DFT results

1. Bi4Te3S3 [R3m]: HSE06+SOC intrinsic σ/τ at 300 K 0.51 ×10¹⁸ per Ω m s
2. orthorhombic TlCuHfSe3 [Cmcm]: r²SCAN+SOC (remark: The undoped crystal's own electrons and holes change the coefficient by 10 μV/K or more up to 10¹⁸ per cm³ at 600 K and up to 10¹⁹ at 900 K, and the second set's often at heavier doping and lower temperature too. Those values hang on the gap, and on giving electrons and holes the same relaxation time. r2SCAN usually makes a gap too narrow. HSE06 gives these bands a gap of 1.19 eV) intrinsic σ/τ along c at 300 K 3.4e-06 ×10¹⁸ per Ω m s
3. Cu3VSe4 [P-43m]: HSE06+SOC intrinsic σ/τ at 900 K 0.00050 ×10¹⁸ per Ω m s
4. trigonal SbS [P-3m1]: r²SCAN+SOC (remark: The undoped crystal's own electrons and holes change the coefficient by 10 μV/K or more up to 10²⁰ per cm³ at 300 K, up to 10²⁰ at 600 K and up to 10²⁰ at 900 K, and the second set's often at heavier doping and lower temperature too. Those values, of which some even have their sign reversed, hang on the gap, and on giving electrons and holes the same relaxation time. r2SCAN usually makes a gap too narrow. HSE06 gives these bands a gap of 0.05 eV) intrinsic σ/τ along c at 300 K 0.15 ×10¹⁸ per Ω m s, intrinsic σ/τ along c at 600 K 0.27 ×10¹⁸ per Ω m s, intrinsic σ/τ along c at 900 K 0.48 ×10¹⁸ per Ω m s
5. orthorhombic SrCuScS3 [Cmcm]: HSE06+SOC a-axis electrical conductivity per relaxation time σ/τ of the undoped material at 900 K 7.3e-05 ×10¹⁸ per Ω m s, relaxation-time-normalized electrical conductivity of the undoped crystal parallel to the b axis at 900 K 2.6e-05 ×10¹⁸ per Ω m s, intrinsic σ/τ along c at 900 K 3.5e-05 ×10¹⁸ per Ω m s
6. rhombohedral InS [R3m]: r²SCAN+SOC intrinsic σ/τ at 600 K 2.3e-05 ×10¹⁸ per Ω m s
7. trigonal BaSi2 [P-3m1]: HSE06+SOC a-axis electrical conductivity per relaxation time σ/τ of the undoped material at 300 K 260 ×10¹⁸ per Ω m s, a-axis electrical conductivity per relaxation time σ/τ of the undoped material at 600 K 260 ×10¹⁸ per Ω m s, a-axis electrical conductivity per relaxation time σ/τ of the undoped material at 900 K 270 ×10¹⁸ per Ω m s, intrinsic σ/τ along c at 300 K 180 ×10¹⁸ per Ω m s, intrinsic σ/τ along c at 600 K 180 ×10¹⁸ per Ω m s, intrinsic σ/τ along c at 900 K 180 ×10¹⁸ per Ω m s
8. trigonal MgPdTeO6 [P-31c]: r²SCAN+SOC intrinsic σ/τ at 900 K 5.7e-05 ×10¹⁸ per Ω m s
9. trigonal Sb4SiTe7 [P-3m1]: HSE06+SOC a-axis electrical conductivity per relaxation time σ/τ of the undoped material at 900 K 3.4 ×10¹⁸ per Ω m s, intrinsic σ/τ along c at 300 K 0.014 ×10¹⁸ per Ω m s, intrinsic σ/τ along c at 600 K 0.20 ×10¹⁸ per Ω m s
10. Cd4ZnTe5 [R3m]: HSE06+SOC intrinsic σ/τ at 600 K 1.1e-05 ×10¹⁸ per Ω m s
11. palladinite (PdO): HSE06+SOC a-axis electrical conductivity per relaxation time σ/τ of the undoped material at 600 K 0.0014 ×10¹⁸ per Ω m s, a-axis electrical conductivity per relaxation time σ/τ of the undoped material at 900 K 0.042 ×10¹⁸ per Ω m s, intrinsic σ/τ along c at 600 K 0.0014 ×10¹⁸ per Ω m s, intrinsic σ/τ along c at 900 K 0.041 ×10¹⁸ per Ω m s
12. hexagonal ZnIn2S4 [P-3m1]: HSE06+SOC intrinsic σ/τ along c at 600 K 0.00013 ×10¹⁸ per Ω m s, intrinsic σ/τ along c at 900 K 0.0032 ×10¹⁸ per Ω m s
13. Ni2W(CN)8 [I4/mcm]: r²SCAN+SOC (remark: The undoped crystal's own electrons and holes change the coefficient by 10 μV/K or more up to 10¹⁸ per cm³ at 900 K, and the second set's often at heavier doping and lower temperature too. Those values hang on the gap, and on giving electrons and holes the same relaxation time. r2SCAN usually makes a gap too narrow) intrinsic σ/τ along c at 900 K 0.0056 ×10¹⁸ per Ω m s
14. trigonal Sn2Sb2Te5 [P-3m1]: r²SCAN+SOC (remark: The undoped crystal's own electrons and holes change the coefficient by 10 μV/K or more up to 10¹⁹ per cm³ at 300 K, up to 10²⁰ at 600 K and up to 10²⁰ at 900 K, and the second set's often at heavier doping and lower temperature too. Those values hang on the overlap, and on giving electrons and holes the same relaxation time. r2SCAN can close a real gap) intrinsic σ/τ along c at 300 K 3.3 ×10¹⁸ per Ω m s, intrinsic σ/τ along c at 600 K 7.0 ×10¹⁸ per Ω m s, intrinsic σ/τ along c at 900 K 12 ×10¹⁸ per Ω m s
15. rhombohedral CuInS2 [R3m]: HSE06+SOC intrinsic σ/τ at 300 K 0.79 ×10¹⁸ per Ω m s, intrinsic σ/τ at 600 K 2.3 ×10¹⁸ per Ω m s, intrinsic σ/τ at 900 K 4.3 ×10¹⁸ per Ω m s
16. tetragonal CuPS3 [P42/mnm]: r²SCAN+SOC (remark: The undoped crystal's own electrons and holes change the coefficient by 10 μV/K or more up to 10¹⁸ per cm³ at 900 K, and the second set's often at heavier doping and lower temperature too. Those values hang on the gap, and on giving electrons and holes the same relaxation time. r2SCAN usually makes a gap too narrow) a-axis electrical conductivity per relaxation time σ/τ of the undoped material at 600 K 2e-05 ×10¹⁸ per Ω m s, intrinsic σ/τ along c at 600 K 4.3e-06 ×10¹⁸ per Ω m s
17. CuIn2PSe2 [I-4m2]: HSE06+SOC a-axis electrical conductivity per relaxation time σ/τ of the undoped material at 600 K 0.0023 ×10¹⁸ per Ω m s, a-axis electrical conductivity per relaxation time σ/τ of the undoped material at 900 K 0.052 ×10¹⁸ per Ω m s, intrinsic σ/τ along c at 600 K 0.0024 ×10¹⁸ per Ω m s, intrinsic σ/τ along c at 900 K 0.054 ×10¹⁸ per Ω m s
18. tetragonal Ba6Hf5S16 [I4/mmm]: r²SCAN+SOC (remark: The undoped crystal's own electrons and holes change the coefficient by 10 μV/K or more up to 10¹⁹ per cm³ at 900 K, and the second set's often at heavier doping and lower temperature too. Those values, of which some even have their sign reversed, hang on the gap, and on giving electrons and holes the same relaxation time. r2SCAN usually makes a gap too narrow. HSE06 gives these bands a gap of 1.32 eV) intrinsic σ/τ along c at 600 K 1.4e-05 ×10¹⁸ per Ω m s, intrinsic σ/τ along c at 900 K 0.00063 ×10¹⁸ per Ω m s
19. Sb2TeSe2 [R-3m]: r²SCAN+SOC (remark: The undoped crystal's own electrons and holes change the coefficient by 10 μV/K or more up to 10¹⁹ per cm³ at 600 K and up to 10²⁰ at 900 K, and the second set's often at heavier doping and lower temperature too. Those values, of which some even have their sign reversed, hang on the gap, and on giving electrons and holes the same relaxation time. r2SCAN usually makes a gap too narrow. HSE06 gives these bands a gap of 0.50 eV) intrinsic σ/τ at 600 K 0.18 ×10¹⁸ per Ω m s, intrinsic σ/τ at 900 K 1.3 ×10¹⁸ per Ω m s
20. monoclinic Ag2CdSnS4 [Pm]: HSE06+SOC undoped electrical conductivity normalised by relaxation time τ (third principal axis, 300 K) 0.00026 ×10¹⁸ per Ω m s, undoped electrical conductivity normalised by relaxation time τ (third principal axis, 600 K) 0.044 ×10¹⁸ per Ω m s, undoped electrical conductivity normalised by relaxation time τ (third principal axis, 900 K) 0.30 ×10¹⁸ per Ω m s
21. tetragonal Ba3Sn2 [P43212]: r²SCAN+SOC (remark: The undoped crystal's own electrons and holes change the coefficient by 10 μV/K or more up to 10¹⁹ per cm³ at 600 K and up to 10²⁰ at 900 K, and the second set's often at heavier doping and lower temperature too. Those values, of which some even have their sign reversed, hang on the gap, and on giving electrons and holes the same relaxation time. r2SCAN usually makes a gap too narrow. HSE06 gives these bands a gap of 0.71 eV) intrinsic σ/τ along c at 300 K 3.7e-05 ×10¹⁸ per Ω m s, intrinsic σ/τ along c at 600 K 0.028 ×10¹⁸ per Ω m s, intrinsic σ/τ along c at 900 K 0.26 ×10¹⁸ per Ω m s
22. orthorhombic BaYCuSeS2 [Cmcm]: r²SCAN+SOC intrinsic σ/τ at 600 K 1.1e-05 ×10¹⁸ per Ω m s
23. orthorhombic K2PtAs2 [Cmcm]: r²SCAN+SOC (remark: The undoped crystal's own electrons and holes change the coefficient by 10 μV/K or more up to 10¹⁸ per cm³ at 300 K, up to 10²⁰ at 600 K and up to 10²⁰ at 900 K, and the second set's often at heavier doping and lower temperature too. Those values, of which some even have their sign reversed, hang on the gap, and on giving electrons and holes the same relaxation time. r2SCAN usually makes a gap too narrow) a-axis electrical conductivity per relaxation time σ/τ of the undoped material at 300 K 0.025 ×10¹⁸ per Ω m s, a-axis electrical conductivity per relaxation time σ/τ of the undoped material at 600 K 1.5 ×10¹⁸ per Ω m s, relaxation-time-normalized electrical conductivity of the undoped crystal parallel to the b axis at 300 K 0.0015 ×10¹⁸ per Ω m s
24. monoclinic AgMnO4 [P21/c]: HSE06+SOC intrinsic σ/τ at 600 K 1.3e-05 ×10¹⁸ per Ω m s